Simulation summary

| compound | symmetry | theory | remark | net magnetic moment [μB per atom] |
|---|---|---|---|---|
| Sr5O4(O2) | C2/m | HSE06 | - | 0.0 |
| TcTi4ThLa6Sb6O36 | #150 | r2SCAN | the magnetic order is undecided | 0.1 |
| NaTa3N4 | P63/mmc | r2SCAN+rVV10 | the magnetic order is undecided | 0.0 |
| spinel CdY2S4 | #227 | r2SCAN | - | 0.0 |
| Nb14Sr5O28 | #174 | r2SCAN | - | 0.0 |
| Co47RuSi23B | Pm | r2SCAN | - | 0.5 |
| molybdenum mononitride | #62 | r2SCAN | - | 0.0 |
| Sn3Ni2Ba2Sb | #51 | r2SCAN | - | 0.0 |